Simulation summary

1. zircon-type ScPO4 [I41/amd], Zr substituting for Sc (ZrSc), optimal growth conditions for forming the defect: r²SCAN with HSE06 band edges formation energy with Fermi level at valence band top (charge +1) -3.96 eV, formation energy with Fermi level at valence band top (charge 0) 1.60 eV